Simulation summary

- gas-phase reaction RhCp(C4H6) → Rh(C4H6) + Cp, C4H6: butadiene: PBE0-D3(BJ) shortest Rh-C distance to the leaving ligand in the reactant 2.192 Å, longest Rh-C distance to the leaving ligand in the reactant 2.263 Å, total Wiberg-Mayer bond order to the leaving ligand 1.18, Bader charge on the leaving ligand in the reactant -0.24 e, electronic dissociation energy to unrelaxed fragments 484 kJ/mol
- gas-phase reaction Rh(C5Me5)(CO)2 → Rh(CO)2 + C5Me5: PBE0-D3(BJ) shortest Rh-C distance to the leaving ligand in the reactant 2.224 Å, longest Rh-C distance to the leaving ligand in the reactant 2.281 Å, total Wiberg-Mayer bond order to the leaving ligand 0.93, Bader charge on the leaving ligand in the reactant -0.11 e, electronic dissociation energy to unrelaxed fragments 406 kJ/mol
- the gas-phase reaction Rh(acac)(cod) → Rh(acac) + cod, acac: acetylacetonato, cod: 1,5-cyclooctadiene: PBE0-D3(BJ) shortest Rh-C distance to the leaving ligand in the reactant 2.087 Å, longest Rh-C distance to the leaving ligand in the reactant 2.103 Å, total Wiberg-Mayer bond order to the leaving ligand 2.07, Bader charge on the leaving ligand in the reactant -0.06 e, electronic dissociation energy to unrelaxed fragments 483 kJ/mol
- gas-phase reaction Rh(allyl)(cod) → Rh(cod) + allyl, cod: 1,5-cyclooctadiene: PBE0-D3(BJ) shortest Rh-C distance to the leaving ligand in the reactant 2.144 Å, longest Rh-C distance to the leaving ligand in the reactant 2.163 Å, total Wiberg-Mayer bond order to the leaving ligand 1.18, Bader charge on the leaving ligand in the reactant -0.26 e, electronic dissociation energy to unrelaxed fragments 361 kJ/mol
- the gas-phase reaction Rh(MeCp)(C2H4)2 → Rh(MeCp)(C2H4) + C2H4: PBE0-D3(BJ) shortest Rh-C distance to the leaving ligand in the reactant 2.106 Å, longest Rh-C distance to the leaving ligand in the reactant 2.110 Å, total Wiberg-Mayer bond order to the leaving ligand 1.06, Bader charge on the leaving ligand in the reactant -0.15 e, electronic dissociation energy to unrelaxed fragments 257 kJ/mol
- gas-phase reaction Rh(EtCp)(chd) → Rh(chd) + EtCp, chd: 1,3-cyclohexadiene: PBE0-D3(BJ) shortest Rh-C distance to the leaving ligand in the reactant 2.192 Å, longest Rh-C distance to the leaving ligand in the reactant 2.269 Å, total Wiberg-Mayer bond order to the leaving ligand 1.15, Bader charge on the leaving ligand in the reactant -0.24 e, electronic dissociation energy to unrelaxed fragments 486 kJ/mol